vdW-DF-cx run on InGaAl2O6 (R3) finished: energy of mixing from InAlO3 and GaAlO3 in the R32 structure = 2.888 meV/atom